First-principles data

DFT (PBE) predicts that cubic perovskite CaCl3Cs ((110) biaxial strain, ε = -3%) has an E_strain of 8.911 meV/atom and an average in-plane normal stress (+ tensile, − compressive) of -1.535 GPa. DFT (PBE) gives tetragonal LaO4V ((100) biaxial strain, ε = +1%) an E_strain of 2.284 meV/atom and an average in-plane normal stress (+ tensile, − compressive) of 2.460 GPa. Stillinger-Weber (force field) gives trigonal ordered CdS0.5Se0.5 in P3m1, no. 156 (+2% axial strain in the [0001] direction) an E_strain of 3.182 meV/atom and a σ (uniaxial, tension positive) of 1.948 GPa. EAM (force field) gives CuZr2 in C2/m (-1.2% biaxial strain in the (010) plane) an E_strain of 2.654 meV/atom and an average in-plane normal stress (+ tensile, − compressive) of -1.156 GPa. non-SCC DFTB (tight binding) gives SiO2 in Cc (+3% uniaxial strain along [010], other dimensions held) an E_strain of 2.313 meV/atom and a σ (uniaxial, tension positive) of 1.638 GPa. CHGNet 0.3.0 (machine-learned potential) gives A15 AlNb3 in Pm-3n, no. 223 ((001) biaxial strain, ε = -1%) an E_strain of 3.198 meV/atom and an average in-plane normal stress (+ tensile, − compressive) of -2.950 GPa. SevenNet-l3i5 (machine-learned potential) gives orthorhombic CsLaO6Zr2 in Amm2, no. 38 (-2% axial strain in the [010] direction) an E_strain of 3.756 meV/atom and a σ (uniaxial, tension positive) of -3.949 GPa. PET-OMAD-S+D3(BJ) (machine-learned potential) predicts that tetragonal InN4Sc2Y in I-4m2, no. 119 ((001) biaxial strain, ε = +2%) has an E_strain of 10.88 meV/atom and an average in-plane normal stress (+ tensile, − compressive) of 6.925 GPa.